Calculated properties

Ge (germanium) in #227, Ge primary knock-on atom (PKA), one simulation of a primary knock-on atom with 4 bonds to germanium, 0 K cell of 144 atoms, launched with 32.6 eV roughly 3° off [110] and 37° from head-on toward a bonded neighbor, launch line passing 0.2 Å from the germanium atom 4.0 Å ahead; HSE06 on r2SCAN geometries (remark: not checked against measurements); stored energy of the relaxed damage: 6.36 eV
NiAl in Pm-3m, W on Ni's site; RPBE on r2SCAN geometries (remark: not checked against measurements); heat of solution of tungsten (references: bulk W and bulk Ni): 2.48 eV
clean Cu(111), reaction C4H9S* → C4H8 + SH* at a full inhibitor layer of butanethiol (bound by BuSH → C4H9S* + ½ H2; 6.1 per nm²), in-plane cell area 1.48 nm²; RPBE//r2SCAN+rVV10 (remark: r2SCAN+rVV10 missed its lab check on layers' densities and losses); E_rxn, separated final state: -0.13 eV
InGaZnO4 (IGZO) in #10, complex of the oxygen self-interstitial and hafnium replacing indium (O_i–Hf_In), Ga and Zn ordered in rows, charge 0, spin 1/2, on the In site with 6 O at a mean 2.19 Å, about Cs symmetry, nucleus: In with 6 O at 2.09 to 2.25 Å, 4.45 Å from the atom with the most spin, mean of 2 alike; HSE (remark: this charge is never the stable one); ¹¹⁵In nuclear quadrupole coupling constant: 229 MHz; asymmetry parameter η: 0.73; net unpaired spin inside the atomic Voronoi polyhedron: 0.002 electrons; l = 1 component of the spin population in the atom's PAW sphere: 0.001 electrons; integrated d spin density inside the atomic PAW sphere: 0.001 electrons
the gas-phase protolysis MoOCl4 + H2O2 → MoO(OOH)Cl3 + HCl; ωB97M-V//ωB97X-D3(BJ) (remark: this method missed its lab check on transition metals' reaction enthalpies); ΔHr(T = 298 K): -19.7 kJ mol⁻¹; molar Gibbs energy change on reaction at 100 °C and a pressure of 1 bar: -11.5 kJ mol⁻¹; molar Gibbs energy change on reaction at 200 °C and a pressure of 1 bar: -9.6 kJ mol⁻¹; molar Gibbs energy change on reaction at 300 °C and a pressure of 1 bar: -7.7 kJ mol⁻¹; molar Gibbs energy change on reaction at 400 °C and a pressure of 1 bar: -6.0 kJ mol⁻¹
the gas-phase dissociative ionization e⁻ + OsF2 → OsF + F⁺ + 2 e⁻; ωB97M-V//ωB97X-D3(BJ) (remark: not checked against measurements; includes a large, rough spin-orbit shift); minimum energy thermochemically required for the reaction at 0 K: 22.59 eV
beta-silicon nitride, arsenic replacing nitrogen (As_N), lowest formation energy configuration for each q; HSE (remark: not checked against measurements); relaxation volume in charge state +2 with the Fermi level at the valence band maximum: 15.1 Å³; relaxation volume in charge state +2 with the Fermi level at the conduction band minimum: 19.6 Å³; slope of defect formation energy vs. (001) biaxial tensile strain, charge state +2, Fermi level at VBM: -677 meV/%; rate of change of formation energy with axial tensile strain, stress applied along [100] only, charge +2, electron chemical potential at the valence band maximum: -195 meV/%
OH/H-terminated Si(100)-(2×1) (one of each per dimer, all OH on the same side of the dimer row), surface Si atom (bonded to H and 2 Si, and to Sn of the adsorbate; 1.5 Å below the adsorbate-free surface's top heavy atom) beside reacted Sn(NMe2)4 (split into C6H19N3Sn (with H from the slab, on Si) and C2H6N (on Si)), 0.85 nm⁻² coverage; PBEsol ΔSCF on r2SCAN+rVV10 geometries (remark: its lab check passed, but had no case like this; other products may be lower); BE(Si 2p3/2) relative to E_vac of the surface prior to adsorption (single-line experimental calibration): 104.37 eV; Si 2p3/2 CLS relative to the substrate component: 0.66 eV
the aqueous equilibrium [HfF(OH)5]²⁻ + HF ⇌ [HfF2(OH)4]²⁻ + H2O; PBE0-D3(BJ)/SMD//B3LYP-D4 with 12 explicit outer waters (remark: not checked against measurements, and ωB97M-V/SMD's mean absolute error on binding constants is 1.8 log units); log_10 K (25 °C): 7.8
fluorine interstitial (F_i) in amorphous In-Zn oxide with In:Zn = 1:1, fluoride site in the -1 state, F bound to 3 Zn (2.00, 2.11, 2.27 Å), EF at the CB edge, vs. ½F2; DD-PBE0 (remark: a learned potential made the glass; not checked against measurements; one site in one model); E_form, charge state -1: -2.78 eV
first transition state in the aqueous cleavage of the Si-N bond of Si(NHSiH3)2(OH)-NHSiH3 (a cluster model of silicon nitride) by NH2OH (by its O), 3 further explicit waters, etchant at 1 mol/L, associative path; at this point: Si-O forms; B3LYP-D4/C-PCM; Si–N_LG distance (LG: leaving group): 1.746 Å; modulus of the imaginary frequency ωi: 106 cm-1; interatomic distance r(Si-O) for the developing bond: 2.417 Å; angle of the bond being formed to the leaving-group bond: 82 degrees
the reaction BH3* → BH2* + H* on Mo(110) precovered with 6.2 Br per nm², 1.12 nm² cell; harmonic transition-state theory on r2SCAN+rVV10//rev-vdW-DF2 (remark: the same calculation in rev-vdW-DF2 missed its lab check on clean surfaces' barriers); log10 of the forward rate constant in s⁻¹ at 200 °C: 13.0; log10 of the forward rate constant in s⁻¹ at 300 °C: 13.1; log10 of the forward rate constant in s⁻¹ at 400 °C: 13.1; log10(k_rev/s⁻¹) at 300 °C, per site at unit coverages: 9.1